Calculated properties

When ScCrO3 (space group R3c) (collinear AFM, moments changing sign from one (10-10) plane to the next) is calculated with DFT-PBE, the net magnetic moment is 0.00 μB/atom.

We ran r²SCAN+D3(BJ) on Bi3SbTe6 (space group Pm) (+2.4% uniaxial strain along [100], other dimensions held) and found that its mean distance to the nearest neighbour is 3.070 Å, its shortest distance from Sb to its first shell of neighbours is 2.970 Å and its longest distance from Sb to its first shell of neighbours is 3.284 Å.

When YScInN3 (space group P3m1) is calculated with DFT-PBEsol (remark: doubtful), the hole mass (harmonic mean over directions) is 0.414 m_e.

We ran rev-vdW-DF2 on SnMgS2 (space group P4mm) and found that its lowest optical phonon at the zone centre (negative if imaginary) is 68.06 cm⁻¹.

We ran MACE-MPA-0+D3(BJ) (machine-learned potential) on In6Ga2Te3Se5 (space group Pm) and found that its lowest optical phonon at the zone centre (negative if imaginary) is 15.70 cm⁻¹.

We ran DFT-r2SCAN on Sr2PbRuO6 (space group P4/mmm) and found that its net magnetic moment is 0.25 μB/atom.

We ran DFT-r2SCAN on KLaSn2O6 (space group P4/mmm) and found that its theoretical band gap is 2.26 eV.

When TaAl2 (space group I4_1/amd) (external pressure of 4 GPa) is calculated with MACE-MPA-0 (machine-learned potential), the volume is 15.7 Å³/atom.